FeSc₅Po₆ [P3̄1m] was studied in PBEsol (remark: not the ground state), where its density of states within about 0.4 eV of the Fermi level equals 0.874 states/eV per atom, its spin polarisation near the Fermi level equals -22.76 %, its shear modulus (Hill average) equals 25.33 GPa, its Young's modulus (Hill average) equals 66.58 GPa, its elastic constant C11 equals 76.77 GPa and its elastic constant C12 equals 39.34 GPa.
PdSi (palladium monosilicide) [P4/nmm] was studied in HSE06, where its density of states within about 0.4 eV of the Fermi level equals 0.208 states/eV per atom.
In₂TaF₈ [C2/m] was studied in mBEEF, where its density of states within about 0.4 eV of the Fermi level equals 0.052 states/eV per atom.
Within PBEsol, Ga₂AlCu₆Mg₃ [C2/m] is found to have a density of states within about 0.4 eV of the Fermi level of 0.255 states/eV per atom, a highest zone-centre vibration of the computed cell of 329.3 cm⁻¹ and an energy of mixing from MgCu2Ga and MgCu2Al in the P4/mmm structure of 4.706 meV/atom.
Within HSE06, Ga₂Au₂HfBa [Amm2] is found to have a density of states within about 0.4 eV of the Fermi level of 0.346 states/eV per atom.
Fe2Co4AlGaC2 [I4/mmm] was studied in PBEsol+SOC, where its density of states within about 0.4 eV of the Fermi level equals 0.940 states/eV per atom, its largest spin moment on one atom equals 0.484 μB and its largest orbital moment on one atom, in size equals 0.035 μB.
Within HSE06, W₃Nb₅ [R32] is found to have a density of states within about 0.4 eV of the Fermi level of 0.759 states/eV per atom, a highest zone-centre vibration of the computed cell of 247.8 cm⁻¹ and an energy of mixing from W and Nb in the Pm-3n structure of 48.53 meV/atom.
NbSe₂ (niobium(IV) selenide) [R3̄m] was studied in HSEsol, where its density of states within about 0.4 eV of the Fermi level equals 0.458 states/eV per atom.
W₃Nb₂Al [P2/m] was studied in r2SCAN, where its density of states within about 0.4 eV of the Fermi level equals 0.660 states/eV per atom and its highest zone-centre vibration of the computed cell equals 334.5 cm⁻¹.
Sc4Si3 [I-43d] was studied in PBEsol, where its density of states within about 0.4 eV of the Fermi level equals 0.519 states/eV per atom, its shear modulus (Hill average) equals 56.51 GPa, its Young's modulus (Hill average) equals 140.6 GPa, its elastic constant C11 equals 197.0 GPa, its elastic constant C12 equals 38.87 GPa and its elastic constant C44 equals 45.00 GPa.
CuCo₂Ta [Immm] was studied in r2SCAN, where its density of states within about 0.4 eV of the Fermi level equals 0.451 states/eV per atom and its highest zone-centre vibration of the computed cell equals 271.3 cm⁻¹.
GaAlCo₈La₂ [Immm] was studied in PBEsol, where its density of states within about 0.4 eV of the Fermi level equals 1.291 states/eV per atom, its spin polarisation near the Fermi level equals -57.22 %, its shear modulus (Hill average) equals 55.45 GPa, its Young's modulus (Hill average) equals 146.2 GPa, its highest zone-centre vibration of the computed cell equals 340.2 cm⁻¹ and its largest spin moment on one atom equals 1.128 μB.
AgPd [Pmma] was studied in LDA (VWN), where its density of states within about 0.4 eV of the Fermi level equals 0.651 states/eV per atom.
Within rVV10, TaSn3S5TeSe2 [Pm] is found to have a density of states within about 0.4 eV of the Fermi level of 0.283 states/eV per atom, a shear modulus (Hill average) of 15.20 GPa, a Young's modulus (Hill average) of 39.18 GPa, a highest zone-centre vibration of the computed cell of 341.7 cm⁻¹, an energy of mixing from TaSn3S5Se3 and TaSn3S5Te3 in the Pm structure of 4.231 meV/atom and a Poisson's ratio (Hill average) of 0.289.
Within HSE12, ZrSe [P4/nmm] is found to have a density of states within about 0.4 eV of the Fermi level of 0.458 states/eV per atom.
Ni₄TaHfSi₄ [Cmmm] was studied in WC, where its density of states within about 0.4 eV of the Fermi level equals 0.553 states/eV per atom and its energy of mixing from HfNi2Si2 and TaNi2Si2 in the I4/mmm structure equals 4.870 meV/atom.
Ga₃TiPt₄Ge₄ [P4̄3m] was studied in HSE06, where its density of states within about 0.4 eV of the Fermi level equals 0.292 states/eV per atom.
Zr₂TiWS₈ [C2/m] was studied in PBEsol, where its density of states within about 0.4 eV of the Fermi level equals 0.377 states/eV per atom, its shear modulus (Hill average) equals 31.50 GPa, its Young's modulus (Hill average) equals 77.64 GPa, its highest zone-centre vibration of the computed cell equals 361.3 cm⁻¹, its Poisson's ratio (Hill average) equals 0.232 and its longitudinal speed of sound in a polycrystal equals 4.412 km/s.
Within r2SCAN, Mo₉W₂Nb [Immm] (-0.75% (010) biaxial strain) is found to have a density of states within about 0.4 eV of the Fermi level of 0.532 states/eV per atom, an energy relative to the unstrained cell of 2.614 meV/atom and a mean in-plane stress, positive in tension of -3.562 GPa.
Within r2SCAN+SOC, SnAg₃Ba [Fmm2] is found to have a density of states within about 0.4 eV of the Fermi level of 0.402 states/eV per atom.
Ga₄SrBa₃Si₄ [P6̄m2] was studied in WC, where its density of states within about 0.4 eV of the Fermi level equals 0.455 states/eV per atom.
Within HISS, InAg₂ [C2/c] is found to have a density of states within about 0.4 eV of the Fermi level of 0.241 states/eV per atom.
GaPtY₂ [Amm2] was studied in PBEsol, where its density of states within about 0.4 eV of the Fermi level equals 0.774 states/eV per atom and its highest zone-centre vibration of the computed cell equals 197.9 cm⁻¹.
TaMoN2 [P321] was studied in r2SCAN, where its density of states within about 0.4 eV of the Fermi level equals 0.485 states/eV per atom.
ScZrIr2 [C2/m] was studied in N12, where its density of states within about 0.4 eV of the Fermi level equals 0.621 states/eV per atom.
Within optB88-vdW, SrAgF4 [I4/mcm] (on the lattice of CaAgF4) is found to have a density of states within about 0.4 eV of the Fermi level of 0.456 states/eV per atom.
Within HSE06, SnCdSe₂ [C2/m] is found to have a density of states within about 0.4 eV of the Fermi level of 0.128 states/eV per atom.
Fe₄Y₂SiGe₃ [Amm2] was studied in r2SCAN+SOC, where its density of states within about 0.4 eV of the Fermi level equals 0.733 states/eV per atom, its largest spin moment on one atom equals 2.266 μB and its largest orbital moment on one atom, in size equals 0.054 μB.
Within r2SCAN, Ta2Nb2Ru [I4/mmm] is found to have a density of states within about 0.4 eV of the Fermi level of 0.596 states/eV per atom.
rock-salt titanium(III) nitride was studied in TASK, where its density of states within about 0.4 eV of the Fermi level equals 0.396 states/eV per atom.
CdPt₂Rh [C2/m] was studied in HSEsol, where its density of states within about 0.4 eV of the Fermi level equals 0.601 states/eV per atom.
Within AM05, BaRu2P2 [Fmmm] is found to have a density of states within about 0.4 eV of the Fermi level of 0.349 states/eV per atom.